La₂Al₂PbGe₃ (space group #156) by r2SCAN => electronic density of states near the Fermi level (within about 0.4 eV) 0.529 states/eV per atom, Voigt–Reuss–Hill shear modulus 17.70 GPa, polycrystalline Young's modulus (Hill) 48.41 GPa, ω_max(Γ) of the simulation cell 290.1 cm-1, alloy formation enthalpy from the P3̄m1 parent compounds LaAlGe₂ and LaAlPb₂ 36.72 meV atom⁻¹, ν_H 0.367
Pt2Mg3 (space group C2/m) by r2SCAN => electronic density of states near the Fermi level (within about 0.4 eV) 0.357 states/eV per atom
VCr₂AlB₄ (space group #47) by r²SCAN+rVV10 => electronic density of states near the Fermi level (within about 0.4 eV) 0.359 states/eV per atom
PtAgBi₂O₆ (space group #146) by PBEsol => electronic density of states near the Fermi level (within about 0.4 eV) 0.309 states/eV per atom
Y₂Ru₃Co (space group #166) by r2SCAN => electronic density of states near the Fermi level (within about 0.4 eV) 0.856 states/eV per atom, spin polarisation near the Fermi level -21.32 %, largest single-site spin moment (m_max) 1.554 μ_B
Ti₂MoCo (space group #225), Hf_Ti center, 1 in 16 by r²SCAN+SOC => electronic density of states near the Fermi level (within about 0.4 eV) 0.886 states/eV per atom
Mg3Ga (space group R-3m) by HSE06 => electronic density of states near the Fermi level (within about 0.4 eV) 0.322 states/eV per atom
Pd₃Te₄ (space group #141), Cu_Pd center (4-fold site), 1 in 12 by r²SCAN+rVV10 => electronic density of states near the Fermi level (within about 0.4 eV) 0.530 states/eV per atom